Relaxed structures from a DFT study of Ge on Si's site near the interface of SiO2 on Si0.75Ge0.25(110) strained to Si

They can include metastable forms and reference structures, such as a clean host or a free molecule. Learned potentials proposed many of the starting structures, and made any amorphous part.

A periodic cell (Ge25H6O73Si127, charge -2), relaxed in r2SCAN:
231
Lattice="10.8886 0 0 0 11.5491 0 -0.1192 0.8476 31.2664" pbc="T T T"
Si 1.469 0.31 0.626
Si 7.908 2.146 0.642
Si 1.486 4.083 0.562
Si 7.942 6.057 0.65
Si 2.84 6.023 0.69
Si 1.441 7.888 0.667
Si 2.705 9.869 0.711
Si 2.878 2.188 0.779
Si 6.653 4.117 0.846
Si 8.051 9.916 0.81
Si 6.609 0.197 0.852
Si 6.689 8.018 0.853
Si 10.869 0.287 2.503
Si 9.47 2.184 2.451
Si -0.008 4.099 2.454
Si 9.472 6.006 2.472
Ge -0.009 7.935 2.576
Si 9.516 9.909 2.617
Si 4.003 6.033 2.719
Si 3.965 9.891 2.694
Si 5.327 0.232 2.782
Si 4.02 2.162 2.788
Ge 5.374 4.104 2.818
Ge 5.368 7.98 2.798
Si 1.213 0.256 4.531
Si 8.146 2.175 4.464
Si 1.262 4.149 4.487
Si 8.178 6.031 4.506
Si 6.768 0.278 4.612
Ge 2.586 2.184 4.645
Si 2.643 6.031 4.613
Si 1.272 7.922 4.612
Ge 2.617 9.884 4.635
Ge 8.162 9.887 4.604
Si 6.843 4.112 4.661
Si 6.8 7.928 4.672
Si 10.836 0.234 6.505
Ge 9.458 2.169 6.483
Ge 10.858 4.151 6.499
Si 4.072 6.037 6.496
Si 9.476 6.08 6.464
Si 10.848 7.964 6.549
Si 5.446 0.247 6.561
Ge 4.067 2.209 6.586
Si 5.463 4.142 6.557
Si 5.417 7.964 6.57
Si 4.069 9.895 6.56
Si 9.502 9.881 6.58
Ge 8.111 6.064 8.425
Ge 1.335 0.276 8.464
Si 6.787 0.267 8.483
Si 2.697 2.226 8.531
Si 8.118 2.194 8.475
Si 1.326 4.108 8.468
Si 6.766 4.105 8.484
Ge 2.708 6.052 8.468
Si 1.331 8.007 8.467
Si 6.741 8.021 8.512
Si 2.731 9.883 8.497
Si 8.144 9.902 8.501
Si -0.027 0.286 10.435
Si 9.495 2.199 10.386
Si -0.009 4.09 10.4
Si 4.082 6.103 10.429
Ge 9.558 6.079 10.397
Si 0.025 8.034 10.432
Si 4.037 9.876 10.448
Si 9.526 9.915 10.402
Ge 5.41 11.826 10.438
Si 4.015 2.21 10.453
Ge 5.414 4.133 10.452
Si 5.428 8.001 10.464
Si 8.144 2.209 12.317
Si 1.327 4.125 12.337
Si 1.359 11.824 12.346
Si 2.689 2.206 12.387
Si 6.792 4.117 12.4
Ge 2.686 6.085 12.353
Ge 8.146 6.075 12.383
Si 1.311 8.038 12.394
Si 6.747 8.01 12.404
Si 2.717 9.91 12.403
Ge 8.169 9.917 12.378
Si 6.784 11.86 12.39
Ge 9.546 2.244 14.247
Si 4.075 2.204 14.299
Si 5.445 4.104 14.323
Si 0.025 4.183 14.283
Ge 4.118 6.095 14.322
Si 9.552 6.092 14.294
Si -0.016 8.013 14.338
Ge 0.039 11.803 14.345
Si 5.432 11.853 14.316
Si 5.435 8.068 14.358
Si 9.502 9.899 14.366
Si 4.042 9.954 14.379
Si 1.468 4.128 16.135
Si 6.771 4.124 16.249
Ge 8.108 6.088 16.195
Si 6.771 11.857 16.241
Si 2.793 2.201 16.257
Ge 8.228 2.223 16.271
Si 2.735 6.062 16.259
Si 6.716 8.057 16.336
Si 8.101 9.944 16.257
Si 1.37 11.879 16.336
Ge 1.324 8.013 16.355
Si 2.737 9.96 16.375
Si 0.215 4.224 18.057
Si 9.543 5.969 18.055
Si 4.133 2.222 18.199
Si 9.694 2.358 18.177
Si 5.472 4.145 18.211
Si 4.05 6.019 18.181
Si 9.427 9.994 18.171
Si 5.473 11.839 18.192
Si 5.309 7.978 18.275
Si 10.69 8.003 18.251
Si -0.015 11.838 18.259
Si 4.028 10.009 18.371
H 3.229 2.211 19.392
O 8.665 2.781 19.407
O 8.653 5.53 19.388
O 1.083 4.378 19.479
O 6.476 11.81 19.511
O 6.414 4.147 19.583
O 3.174 6.004 19.587
O 8.536 10.126 19.573
O 0.875 11.611 19.638
O 6.223 7.647 19.652
O 3.159 10.296 19.77
Si 7.989 4.157 19.935
Si 1.953 5.368 20.421
Si 7.439 10.919 20.444
Si 0.307 7.946 20.522
Si 1.797 10.668 20.577
O 1.06 6.58 21.013
O 1.095 9.28 21.015
H 9.885 7.962 21.206
Ge 6.093 8.177 21.284
O 6.613 9.834 21.328
O 8.254 4.152 21.513
O 8.11 11.938 21.515
O 2.523 4.527 21.677
O 4.487 8.203 21.977
O 1.993 11.479 21.96
O 6.946 7.087 22.368
O 3.124 2.119 22.621
O 4.975 4.004 22.599
Si 3.376 3.712 22.746
Si 7.716 0.848 23.01
O 6.615 2.022 23.031
Si 8.741 4.601 22.96
O 9.208 6.159 23.067
Si 2.109 0.987 23.168
O 9.991 3.715 23.448
Si 8.087 7.246 23.519
Si 6.1 3.427 23.625
Si 4.383 8.331 23.59
O 8.372 8.85 23.64
O 0.73 1.691 23.655
O 9.047 1.279 23.793
O 7.034 11.178 23.79
O 7.4 4.364 23.866
O 3.138 9.254 24.005
Si 10.229 2.293 24.187
O 4.104 6.857 24.223
O 5.767 8.951 24.183
O 2.946 4.083 24.277
Si 7.188 9.708 24.384
O 2.697 11.774 24.48
H 0.319 9.26 24.873
O 0.75 10.117 24.864
Si 2.356 10.272 24.992
O 5.346 3.284 25.065
O 7.811 6.852 25.085
Si 3.895 3.809 25.571
O 10.133 2.545 25.793
Si 3.603 6.7 25.759
O 1.998 6.952 25.858
O 7.536 9.882 25.954
O 10.281 7.166 26.13
O 4.003 5.24 26.334
Si 8.806 6.479 26.311
O 9.078 4.886 26.353
O 3.245 2.686 26.515
O 2.834 10.02 26.524
H 6.683 12.241 26.466
O 4.364 7.859 26.575
Si 0.797 7.028 26.937
Si 9.457 3.435 26.966
Si 6.751 10.875 26.985
O 5.274 10.296 27.19
Si 4.05 9.277 27.295
O 8.114 2.793 27.616
O 8.136 7.042 27.66
O 1.357 1.304 27.781
Si 2.635 2.273 27.944
O 0.855 5.74 27.879
O 1.01 8.294 27.899
O 10.463 3.57 28.228
O 7.473 10.857 28.427
O 9.851 12.021 28.545
O 2.165 3.624 28.708
O 9.679 9.421 28.699
O 3.727 1.471 28.83
Si 0.781 4.452 28.834
O 3.836 8.876 28.848
O 7.355 4.943 28.899
Si 7.429 3.344 28.987
Si 7.403 6.541 29.007
Si 0.526 12.121 28.96
O 5.905 2.829 29.055
O 5.893 7.135 29.071
Si 0.351 9.178 29.066
O 1.104 10.612 29.114
Si 8.922 10.801 29.093
Si 4.783 2.051 29.914
Si 4.744 7.975 29.858
O 8.28 2.904 30.301
O 8.291 6.964 30.301
O 0.654 1.33 30.382
O 0.541 4.865 30.372
O 0.466 8.507 30.523
O 3.753 6.968 30.647
O 8.836 10.887 30.693
O 5.507 0.891 30.769
H 3.519 10.732 30.826
O 3.97 3.036 30.901
O 5.501 8.987 30.856
H 5.574 5.016 30.981

A periodic cell (Ge25H6O73Si127), relaxed in r2SCAN:
231
Lattice="10.8886 0 0 0 11.5491 0 -0.1192 0.8476 31.2664" pbc="T T T"
Si 1.511 4.097 0.546
Si 1.492 0.326 0.612
Si 7.935 2.16 0.628
Si 7.967 6.077 0.639
Si 2.863 6.04 0.675
Si 1.465 7.903 0.657
Si 2.726 9.885 0.699
Si 6.634 0.215 0.848
Si 2.903 2.204 0.767
Si 6.684 4.133 0.835
Si 6.713 8.036 0.842
Si 8.076 9.935 0.797
Si 9.497 2.204 2.45
Si 0.007 0.307 2.5
Si 0.022 4.122 2.454
Si 9.499 6.026 2.465
Ge 0.018 7.953 2.573
Si 9.544 9.927 2.61
Si 4.029 6.049 2.708
Si 3.989 9.909 2.688
Si 5.349 0.25 2.776
Si 4.045 2.182 2.783
Ge 5.402 4.123 2.807
Ge 5.394 7.997 2.789
Si 1.239 0.274 4.537
Si 8.162 2.197 4.458
Si 1.286 4.162 4.486
Si 8.201 6.046 4.491
Si 6.786 0.292 4.609
Ge 2.614 2.202 4.641
Si 2.668 6.049 4.598
Si 1.3 7.947 4.609
Ge 2.644 9.906 4.63
Ge 8.186 9.907 4.591
Si 6.857 4.131 4.653
Si 6.825 7.95 4.663
Si 10.851 0.25 6.502
Ge 9.466 2.174 6.473
Si 5.47 4.148 6.55
Ge -0.02 4.154 6.489
Si 4.082 6.047 6.498
Si 9.497 6.091 6.461
Si 10.862 7.984 6.547
Si 5.458 0.261 6.551
Ge 4.077 2.211 6.585
Si 5.434 7.976 6.56
Si 4.082 9.903 6.555
Si 9.512 9.894 6.571
Ge 8.124 6.067 8.418
Ge 1.344 0.273 8.463
Si 6.791 0.271 8.481
Si 2.702 2.225 8.525
Si 8.125 2.195 8.46
Si 1.335 4.112 8.472
Si 6.774 4.107 8.487
Ge 2.717 6.055 8.466
Si 1.337 8.001 8.472
Si 6.749 8.011 8.511
Si 2.737 9.88 8.493
Si 8.146 9.903 8.489
Si 9.488 2.194 10.386
Si -0.012 4.092 10.401
Si 4.076 6.09 10.422
Ge 9.544 6.067 10.394
Si 0.018 8.024 10.427
Si 9.514 9.906 10.406
Si -0.034 11.827 10.43
Ge 5.406 11.821 10.435
Si 4.013 2.208 10.459
Ge 5.418 4.131 10.453
Si 5.429 7.993 10.461
Si 4.035 9.869 10.46
Si 8.134 2.199 12.316
Si 1.319 4.108 12.343
Ge 2.677 6.07 12.345
Si 2.68 2.195 12.389
Si 6.783 4.101 12.408
Ge 8.137 6.06 12.381
Si 1.309 8.026 12.403
Si 6.747 7.999 12.412
Si 2.707 9.908 12.409
Ge 8.164 9.906 12.38
Si 1.344 11.814 12.351
Si 6.777 11.841 12.389
Ge 9.521 2.223 14.249
Si 4.057 2.179 14.299
Si 5.427 4.08 14.328
Si 0.007 4.158 14.288
Ge 4.098 6.072 14.325
Si 9.532 6.072 14.308
Ge 0.02 11.79 14.343
Si 5.421 11.834 14.31
Si -0.025 7.99 14.354
Si 5.423 8.041 14.36
Si 4.032 9.929 14.378
Si 9.489 9.875 14.37
Si 1.451 4.104 16.147
Ge 8.084 6.062 16.201
Si 6.759 11.838 16.239
Si 2.776 2.176 16.258
Ge 8.208 2.202 16.273
Si 6.745 4.099 16.264
Si 2.721 6.039 16.257
Si 6.696 8.03 16.339
Si 8.084 9.92 16.259
Si 1.353 11.855 16.335
Ge 1.308 7.984 16.366
Si 2.719 9.933 16.374
Si 0.197 4.204 18.073
Si 9.522 5.949 18.064
Si 4.114 2.196 18.208
Si 9.672 2.335 18.189
Si 5.449 4.123 18.234
Si 4.033 5.999 18.189
Si 9.406 9.974 18.18
Si 5.464 11.823 18.198
Si 5.295 7.954 18.294
Si 10.669 7.983 18.26
Si -0.032 11.815 18.267
Si 4.021 9.99 18.375
H 3.194 2.176 19.386
O 8.635 2.764 19.4
O 8.618 5.512 19.378
O 1.066 4.35 19.485
O 6.479 11.801 19.498
O 6.392 4.124 19.597
O 3.122 6.004 19.562
O 8.52 10.107 19.573
O 0.868 11.584 19.629
O 6.215 7.636 19.655
O 3.143 10.274 19.754
Si 7.969 4.139 19.951
Si 1.934 5.347 20.432
Si 0.294 7.928 20.541
Si 7.43 10.911 20.453
Si 1.792 10.652 20.583
O 1.029 6.552 21.017
O 1.094 9.26 21.01
H 9.861 7.959 21.199
Ge 6.093 8.164 21.297
O 6.59 9.828 21.314
O 8.264 4.141 21.515
O 8.108 11.932 21.508
O 2.535 4.516 21.67
O 1.999 11.473 21.949
O 4.483 8.181 21.974
O 6.962 7.075 22.358
O 3.132 2.111 22.608
O 4.983 3.999 22.596
Si 3.387 3.702 22.749
Si 7.723 0.845 23.011
O 6.629 2.024 23.024
Si 8.751 4.596 22.966
O 9.219 6.154 23.057
Si 2.119 0.981 23.165
O 9.999 3.707 23.444
Si 8.101 7.243 23.516
O 0.739 1.684 23.643
Si 6.11 3.424 23.626
Si 4.384 8.322 23.59
O 8.376 8.849 23.625
O 9.059 1.269 23.787
O 7.035 11.172 23.78
O 7.407 4.367 23.865
O 3.139 9.245 23.998
Si 10.24 2.284 24.183
O 4.115 6.849 24.227
O 5.774 8.944 24.166
O 2.956 4.072 24.278
Si 7.192 9.703 24.377
O 2.708 11.764 24.47
H 0.314 9.267 24.9
O 0.755 10.118 24.86
Si 2.36 10.266 24.987
O 5.357 3.278 25.064
O 7.834 6.855 25.083
Si 3.908 3.808 25.572
O 10.15 2.539 25.789
Si 3.623 6.7 25.767
O 2.021 6.959 25.873
O 7.54 9.878 25.947
O 10.306 7.178 26.131
O 9.107 4.892 26.348
O 4.019 5.237 26.337
Si 8.833 6.485 26.304
O 3.261 2.69 26.525
O 2.842 10.011 26.519
H 6.706 12.248 26.458
O 4.391 7.86 26.579
Si 0.817 7.036 26.944
Si 9.48 3.439 26.957
Si 6.762 10.881 26.974
O 5.281 10.312 27.186
Si 4.066 9.282 27.285
O 8.134 2.805 27.612
O 8.165 7.046 27.658
O 1.376 1.309 27.792
O 0.869 5.751 27.893
O 1.028 8.3 27.915
Si 2.652 2.282 27.951
O 10.481 3.57 28.226
O 7.482 10.861 28.421
O 9.864 12.031 28.54
O 2.179 3.628 28.728
O 9.69 9.428 28.703
O 3.742 1.484 28.847
Si 0.793 4.456 28.833
O 3.857 8.886 28.845
O 7.384 4.955 28.924
Si 7.457 3.356 28.981
Si 7.435 6.553 29.003
Si 0.536 12.129 28.96
O 5.934 2.84 29.064
O 5.929 7.152 29.082
Si 0.361 9.187 29.07
O 1.112 10.622 29.137
Si 8.932 10.81 29.08
Si 4.77 7.992 29.848
Si 4.808 2.065 29.913
O 8.309 2.91 30.3
O 8.325 6.98 30.303
O 0.653 1.34 30.389
O 0.548 4.866 30.379
O 0.468 8.523 30.537
O 3.787 6.982 30.651
O 8.854 10.906 30.686
O 5.527 0.905 30.778
H 3.555 10.746 30.828
O 4.009 3.053 30.915
O 5.516 9.007 30.861
H 5.591 5.033 30.985

A periodic cell (Ge25H6O73Si127, charge -1, net moment 1 μB), relaxed in r2SCAN:
231
Lattice="10.8886 0 0 0 11.5491 0 -0.1192 0.8476 31.2664" pbc="T T T"
Si 1.482 0.314 0.622
Si 7.922 2.148 0.638
Si 1.5 4.085 0.557
Si 7.955 6.063 0.647
Si 2.852 6.027 0.685
Si 1.454 7.891 0.664
Si 2.717 9.873 0.709
Si 2.892 2.192 0.776
Si 6.669 4.121 0.843
Si 6.701 8.024 0.849
Si 8.064 9.922 0.805
Si 6.622 0.202 0.852
Si -0.006 0.291 2.504
Si 9.484 2.189 2.453
Si 0.008 4.105 2.457
Si 9.486 6.012 2.471
Ge 0.005 7.939 2.577
Si 9.53 9.913 2.617
Si 4.017 6.036 2.716
Si 3.977 9.895 2.695
Si 5.339 0.235 2.782
Si 4.034 2.167 2.789
Ge 5.388 4.108 2.815
Ge 5.382 7.984 2.795
Si 1.228 0.258 4.537
Si 8.154 2.18 4.464
Si 1.275 4.149 4.489
Si 8.19 6.033 4.499
Si 6.778 0.279 4.614
Ge 2.601 2.186 4.647
Si 2.656 6.034 4.608
Si 1.287 7.929 4.612
Ge 2.632 9.888 4.636
Ge 8.175 9.891 4.601
Si 6.85 4.117 4.659
Si 6.814 7.934 4.669
Si 10.845 0.236 6.506
Ge 9.463 2.165 6.479
Ge -0.025 4.146 6.496
Si 4.078 6.037 6.499
Si 9.488 6.08 6.464
Si 5.454 0.25 6.559
Ge 4.075 2.205 6.588
Si 5.468 4.141 6.556
Si 5.427 7.965 6.567
Si 10.856 7.968 6.55
Si 4.078 9.895 6.561
Si 9.509 9.882 6.578
Ge 8.118 6.062 8.423
Ge 1.343 0.271 8.465
Si 6.791 0.265 8.483
Si 2.702 2.223 8.53
Si 8.124 2.191 8.469
Si 1.333 4.107 8.471
Si 6.773 4.102 8.487
Ge 2.715 6.05 8.469
Si 1.337 8.001 8.472
Si 6.747 8.013 8.512
Si 2.736 9.877 8.498
Si 8.147 9.898 8.497
Si 9.496 2.195 10.386
Si -0.007 4.089 10.401
Si 4.084 6.095 10.426
Ge 9.555 6.072 10.394
Si 0.025 8.028 10.431
Si 9.525 9.909 10.404
Si -0.028 11.829 10.434
Ge 5.411 11.821 10.438
Si 4.018 2.208 10.457
Ge 5.419 4.13 10.454
Si 5.432 7.995 10.464
Si 4.04 9.871 10.455
Si 8.143 2.204 12.316
Si 1.327 4.116 12.34
Ge 2.686 6.077 12.349
Si 1.356 11.82 12.349
Si 2.689 2.201 12.389
Si 6.792 4.11 12.404
Ge 8.146 6.068 12.381
Si 1.314 8.032 12.399
Si 6.751 8.005 12.407
Si 2.716 9.909 12.407
Ge 8.171 9.912 12.378
Si 6.785 11.851 12.39
Ge 9.538 2.236 14.246
Si 4.072 2.194 14.299
Si 5.441 4.093 14.326
Si 0.02 4.172 14.285
Ge 4.114 6.086 14.323
Si 9.546 6.083 14.3
Si -0.017 8.003 14.346
Ge 0.033 11.799 14.343
Si 5.432 11.846 14.312
Si 5.434 8.056 14.359
Si 4.043 9.944 14.379
Si 9.5 9.889 14.368
Si 1.464 4.118 16.14
Ge 8.1 6.077 16.197
Si 6.77 11.851 16.239
Si 2.789 2.191 16.256
Ge 8.224 2.215 16.27
Si 6.763 4.113 16.256
Si 2.733 6.053 16.257
Si 6.71 8.046 16.337
Si 8.097 9.934 16.257
Si 1.365 11.87 16.335
Ge 1.321 8.001 16.359
Si 2.732 9.949 16.373
Si 0.209 4.216 18.064
Si 9.536 5.961 18.058
Si 4.128 2.212 18.203
Si 9.687 2.349 18.183
Si 5.465 4.136 18.222
Si 4.046 6.011 18.185
Si 9.419 9.986 18.176
Si 5.473 11.834 18.194
Si 5.306 7.968 18.285
Si 10.683 7.995 18.253
Si -0.02 11.829 18.264
Si 4.029 10.003 18.371
H 3.215 2.197 19.388
O 8.653 2.775 19.402
O 8.639 5.524 19.382
O 1.079 4.366 19.48
O 6.481 11.807 19.505
O 6.407 4.138 19.59
O 3.152 6.006 19.574
O 8.529 10.117 19.573
O 0.875 11.6 19.634
O 6.22 7.643 19.655
O 3.154 10.288 19.76
Si 7.983 4.151 19.943
Si 1.947 5.359 20.426
Si 7.437 10.916 20.448
Si 0.304 7.939 20.53
Si 1.798 10.662 20.579
O 1.048 6.567 21.014
O 1.099 9.271 21.011
H 9.877 7.963 21.2
Ge 6.094 8.171 21.292
O 6.603 9.832 21.322
O 8.265 4.148 21.513
O 8.111 11.934 21.512
O 2.531 4.522 21.673
O 4.485 8.194 21.976
O 1.999 11.477 21.955
O 6.953 7.083 22.366
O 3.131 2.115 22.616
O 4.981 4.002 22.598
Si 3.383 3.708 22.748
Si 7.721 0.847 23.01
O 6.624 2.024 23.027
Si 8.748 4.6 22.963
O 9.214 6.158 23.063
Si 2.116 0.984 23.167
O 9.998 3.713 23.449
Si 8.094 7.245 23.52
O 0.736 1.688 23.649
Si 6.107 3.426 23.625
Si 4.383 8.328 23.59
O 8.374 8.849 23.636
O 9.055 1.276 23.789
O 7.038 11.177 23.787
O 7.405 4.366 23.865
O 3.137 9.249 24.003
Si 10.237 2.29 24.186
O 4.11 6.854 24.225
O 5.769 8.95 24.174
O 2.953 4.079 24.278
Si 7.19 9.707 24.382
O 2.703 11.769 24.476
H 0.319 9.262 24.884
O 0.753 10.117 24.867
Si 2.358 10.269 24.992
O 5.353 3.281 25.064
O 7.823 6.852 25.086
Si 3.904 3.809 25.572
O 10.144 2.541 25.792
Si 3.615 6.7 25.763
O 2.012 6.955 25.868
O 7.535 9.879 25.953
O 10.296 7.168 26.132
O 4.014 5.239 26.335
Si 8.821 6.48 26.31
O 9.093 4.886 26.352
O 3.255 2.688 26.52
O 2.841 10.015 26.523
H 6.691 12.243 26.464
O 4.381 7.86 26.576
Si 0.809 7.03 26.942
Si 9.47 3.434 26.963
Si 6.756 10.878 26.983
O 5.278 10.303 27.199
Si 4.059 9.278 27.293
O 8.127 2.796 27.617
O 8.153 7.042 27.662
O 1.37 1.305 27.788
Si 2.647 2.276 27.948
O 0.865 5.744 27.889
O 1.019 8.295 27.909
O 10.475 3.568 28.228
O 7.481 10.861 28.426
O 9.861 12.024 28.545
O 2.175 3.625 28.719
O 9.686 9.424 28.704
O 3.738 1.477 28.838
Si 0.789 4.452 28.836
O 3.845 8.874 28.848
O 7.374 4.946 28.914
Si 7.447 3.347 28.987
Si 7.421 6.544 29.008
Si 0.535 12.123 28.962
O 5.923 2.832 29.064
O 5.912 7.138 29.079
Si 0.357 9.181 29.07
O 1.111 10.615 29.127
Si 8.93 10.806 29.089
Si 4.798 2.056 29.916
Si 4.758 7.979 29.854
O 8.298 2.903 30.304
O 8.309 6.969 30.305
O 0.657 1.333 30.388
O 0.546 4.862 30.378
O 0.468 8.513 30.532
O 3.772 6.97 30.652
O 8.847 10.896 30.692
O 5.518 0.895 30.775
H 3.539 10.735 30.831
O 3.991 3.041 30.911
O 5.509 8.992 30.859
H 5.584 5.021 30.985

A periodic cell (Ge25H6O73Si127, charge -2), relaxed in r2SCAN:
231
Lattice="10.8886 0 0 0 11.5491 0 -0.1192 0.8476 31.2664" pbc="T T T"
Si 1.49 0.33 0.613
Si 7.935 2.177 0.645
Si 1.488 4.106 0.563
Si 7.978 6.095 0.626
Si 1.465 7.913 0.639
Si 2.856 6.04 0.692
Si 2.736 9.894 0.684
Si 2.886 2.22 0.79
Si 6.693 4.154 0.842
Si 6.715 8.047 0.845
Si 8.07 9.952 0.801
Si 6.633 0.235 0.866
Si 0.015 0.314 2.495
Si 9.505 2.211 2.452
Si 0.017 4.134 2.459
Si 9.505 6.042 2.457
Ge 0.028 7.967 2.556
Si 9.551 9.937 2.599
Si 4.035 6.061 2.713
Si 4 9.92 2.666
Si 5.352 0.263 2.788
Si 4.053 2.194 2.787
Ge 5.411 4.138 2.812
Ge 5.401 8.011 2.79
Si 1.252 0.287 4.528
Si 8.182 2.202 4.467
Si 1.294 4.181 4.488
Si 8.222 6.059 4.494
Si 6.802 0.302 4.614
Ge 2.624 2.217 4.643
Si 2.686 6.062 4.607
Si 1.312 7.953 4.6
Ge 2.661 9.915 4.613
Ge 8.204 9.913 4.592
Si 6.878 4.14 4.658
Si 6.838 7.955 4.666
Si -0.007 0.252 6.504
Ge 9.499 2.182 6.48
Ge 0.008 4.169 6.499
Si 4.102 6.051 6.498
Si 9.52 6.104 6.458
Si 0.006 7.99 6.537
Si 4.096 9.901 6.546
Si 5.478 0.26 6.558
Ge 4.099 2.216 6.585
Si 5.493 4.155 6.555
Si 5.454 7.978 6.558
Si 9.54 9.897 6.57
Ge 8.153 6.077 8.42
Ge 1.371 0.269 8.469
Si 6.822 0.269 8.484
Si 2.732 2.226 8.532
Si 8.159 2.198 8.469
Si 1.363 4.115 8.487
Si 6.809 4.115 8.489
Ge 2.749 6.061 8.482
Si 1.363 8.01 8.465
Si 6.772 8.023 8.511
Si 2.773 9.88 8.485
Si 8.181 9.906 8.484
Si 9.52 2.186 10.399
Si 0.023 4.086 10.416
Si 4.114 6.096 10.445
Ge 9.578 6.067 10.399
Si 0.06 8.02 10.43
Si 4.068 9.87 10.448
Si 9.551 9.901 10.399
Si 0.006 11.824 10.442
Ge 5.445 11.818 10.438
Si 4.06 2.209 10.451
Ge 5.458 4.135 10.457
Si 5.47 7.999 10.471
Si 8.168 2.191 12.334
Si 1.377 4.096 12.338
Si 1.409 11.812 12.349
Si 2.738 2.191 12.378
Si 6.816 4.098 12.425
Ge 2.727 6.071 12.369
Ge 8.174 6.061 12.386
Si 1.357 8.022 12.396
Si 6.773 7.995 12.441
Si 2.763 9.894 12.416
Ge 8.2 9.901 12.377
Si 6.803 11.833 12.408
Si 4.085 2.166 14.312
Ge 9.576 2.212 14.258
Si 0.091 4.136 14.293
Si 5.444 4.08 14.342
Si 9.631 6.046 14.262
Si 0.049 7.985 14.343
Si 9.592 9.892 14.318
Ge 0.113 11.794 14.347
Si 5.433 11.804 14.326
Ge 4.118 6.079 14.381
Si 5.461 8.038 14.404
Si 4.033 9.905 14.426
Ge 8.184 6.013 16.122
Ge 8.198 2.18 16.249
Si 1.507 4.109 16.192
Si 6.942 8.025 16.226
Si 8.207 9.958 16.179
Si 6.771 11.792 16.247
Si 2.804 2.166 16.279
Si 6.781 4.103 16.262
Si 2.777 6.053 16.358
Ge 1.337 7.977 16.395
Si 1.388 11.839 16.386
Si 2.747 9.921 16.452
O 6.394 8.082 17.798
Si 9.537 5.926 18.036
Si 9.657 2.304 18.142
Si 0.181 4.167 18.072
Si 4.158 2.176 18.201
Si 5.482 4.113 18.238
Si 9.429 9.955 18.165
Si 5.477 11.768 18.212
Si 10.679 7.959 18.263
Si -0.039 11.807 18.285
Si 4.014 5.941 18.352
Si 3.925 10.031 18.526
Si 5.095 7.963 18.776
O 8.578 5.502 19.329
H 3.269 2.181 19.405
O 8.629 2.737 19.364
O 8.519 10.075 19.546
O 6.487 11.774 19.513
O 6.393 4.096 19.63
O 0.939 4.286 19.556
O 3.098 5.793 19.711
O 0.752 11.626 19.727
Si 7.982 4.111 19.919
O 3.089 10.46 19.892
Si 7.415 10.836 20.446
Si 1.808 5.265 20.508
Si 0.243 7.92 20.54
Si 1.684 10.691 20.666
O 0.961 6.536 21.036
O 1.056 9.245 21.014
Ge 5.844 8.112 21.12
H 9.815 7.971 21.205
O 6.578 9.733 21.271
O 8.327 4.097 21.474
O 8.089 11.863 21.513
O 2.304 4.434 21.793
O 4.325 8.326 22.021
O 1.811 11.45 22.079
O 6.73 7.105 22.35
O 4.847 3.988 22.569
O 3.061 2.06 22.686
Si 3.265 3.661 22.799
O 6.548 2.037 22.918
Si 8.681 4.633 22.93
Si 7.651 0.859 22.965
O 9.068 6.21 22.972
Si 2.002 0.98 23.253
Si 6.022 3.423 23.55
O 9.923 3.8 23.523
Si 7.915 7.26 23.451
Si 4.288 8.383 23.623
O 8.236 8.856 23.594
O 0.647 1.746 23.694
O 8.958 1.353 23.758
O 7.301 4.39 23.766
O 6.951 11.218 23.774
O 3.018 9.253 24.101
Si 10.14 2.344 24.203
O 4.061 6.885 24.236
O 5.651 9.02 24.243
O 2.89 4.048 24.336
Si 7.093 9.741 24.36
O 2.574 11.784 24.577
O 5.323 3.265 25.017
O 7.747 6.847 25.043
H 0.223 9.258 24.971
O 0.652 10.114 25.02
Si 2.261 10.277 25.091
Si 3.9 3.802 25.586
O 10.06 2.54 25.814
Si 3.574 6.697 25.768
O 1.963 6.906 25.873
O 7.498 9.923 25.922
O 10.244 7.164 26.094
O 9.023 4.898 26.345
O 4.02 5.242 26.328
Si 8.756 6.494 26.261
H 6.598 12.257 26.47
O 3.302 2.683 26.564
O 4.303 7.857 26.614
O 2.799 10.05 26.606
Si 0.748 7.027 26.924
Si 9.408 3.456 26.973
Si 6.716 10.89 26.976
O 5.262 10.274 27.234
Si 4.019 9.278 27.332
O 8.071 2.809 27.626
O 8.107 7.069 27.622
O 1.36 1.323 27.779
O 0.778 5.767 27.907
O 0.97 8.308 27.869
Si 2.633 2.294 27.967
O 10.422 3.583 28.233
O 7.471 10.893 28.404
O 9.854 12.047 28.533
O 2.133 3.653 28.7
O 9.665 9.443 28.704
Si 0.74 4.466 28.84
O 3.7 1.496 28.89
O 7.368 4.975 28.912
O 3.812 8.88 28.888
Si 7.411 3.376 28.996
Si 7.408 6.574 28.987
Si 0.34 9.193 29.048
Si 0.527 12.137 28.951
O 5.882 2.879 29.069
O 5.898 7.16 29.071
O 1.095 10.626 29.107
Si 8.915 10.833 29.074
Si 4.778 2.094 29.938
Si 4.752 7.987 29.869
O 8.273 2.922 30.3
O 8.307 7.008 30.274
O 0.662 1.347 30.376
O 0.524 4.866 30.388
O 0.483 8.518 30.504
O 3.786 6.961 30.666
O 8.831 10.934 30.675
O 5.518 0.944 30.793
H 3.537 10.763 30.791
O 3.979 3.097 30.919
O 5.514 9.006 30.861
H 5.608 5.041 30.983
